Calculated properties

Task: estimate the PBEsol on HSE06 geometries result for interstitial Ta in diamond cubic Si in Fd-3m (charge 0, spin 1/2, about C3v symmetry, nucleus: Si with 4 Si at 2.35 to 2.36 Å, 6.09 Å from the atom with the most spin, mean of 6 alike) (remark: sensitive to the k-mesh).
Answer: net spin on the atom (in its Voronoi cell) 0.006 electrons

Task: estimate the r2SCAN on HSE06 geometries result for the point defect $\mathrm{Ga_{Si}}$ in 4H-SiC in P6$_3$mc, no. 186 (4H polytype, charge 0, spin 1/2, on the hexagonal site of Si, about C1 symmetry, nucleus: C with 4 Si at 1.89 to 1.91 Å, 2.98 Å from the atom with the most spin).
Answer: net spin on the atom (in its Voronoi cell) 0.065 electrons

Q: What does DD-PBE0 on HSE06 geometries give for the ($\mathrm{V_{N}}$ + $\mathrm{Ti_{Si}}$) complex in β-Si$_3$N$_4$ (charge -2, spin 1/2, on the N site with 3 Si at a mean 1.74 Å, about Cs symmetry, nucleus: Ti with 3 N at 2.00 to 2.02 Å, part of the defect and with the most spin)?
A: The net spin on the atom (in its Voronoi cell) is 0.829 electrons.

Q: What does PBEsol on HSE06 geometries give for P on Si's site next to interstitial O in α-quartz SiO2 in P3221 (charge 0, spin 1/2, about C2 symmetry, nucleus: Si with 4 O at 1.61 Å, 3.39 Å from the atom with the most spin)?
A: The net spin on the atom (in its Voronoi cell) is 0.000 electrons.

Q: What does DD-PBE0 on HSE06 geometries give for F on O's site next to interstitial N in monoclinic HfO2 in P21/c (charge +1, spin 1/2, on the O site with 3 Hf at a mean 2.08 Å, about C1 symmetry, nucleus: Hf with 7 O at 2.04 to 2.31 Å and 1 N at 2.78 Å, 2.78 Å from the atom with the most spin) (remark: this charge is never the stable one)?
A: The net spin on the atom (in its Voronoi cell) is 0.003 electrons.

Q: What does DD-PBE0 on HSE06 geometries give for interstitial C in zinc-blende SiGe in F-43m (an ordered alloy, charge -1, spin 1/2, about Cs symmetry, nucleus: Si with 1 C at 1.78 Å and 3 Ge at 2.37 to 2.51 Å, 2.79 Å from the atom with the most spin)?
A: The net spin on the atom (in its Voronoi cell) is 0.017 electrons.

Task: estimate the DD-PBE0 on HSE06 geometries result for the ($\mathrm{V_{O}}$ + $\mathrm{N_{O}}$) complex in sinoite (Si$_2$N$_2$O) (charge 0, spin 1/2, about Cs symmetry, nucleus: Si with 1 O at 1.62 Å and 3 N at 1.72 to 1.73 Å, 3.85 Å from the atom with the most spin, mean of 2 alike).
Answer: net spin on the atom (in its Voronoi cell) 0.000 electrons